We ran PBE on neutral Hfᵢ in HfZrCN (space group R3m) (28-atom supercell, elemental reference states) and found that its formation energy E_f is 11.21 eV.
When Sb(Se) in Mg₆S₅Se (space group P3m1) (1 out of 4) is calculated with HSEsol, the calculated largest eigenvalue gap in the neighborhood of the Fermi level is 1.452 eV and the calculated gap between the highest occupied and lowest unoccupied levels is 0.000 eV.
When LiAuF6 (space group R-3) is calculated with PET-OMAD-S (machine-learned potential), the V/N is 12.8 Å³ per atom.
We ran SCAN on VNbO₄ (space group F222) and found that its DOS near EF (about ±0.4 eV) is 0.289 states/eV per atom, its spin polarization near EF is 89.18 % and its highest spin magnetic moment among all atomic sites is 1.807 μB.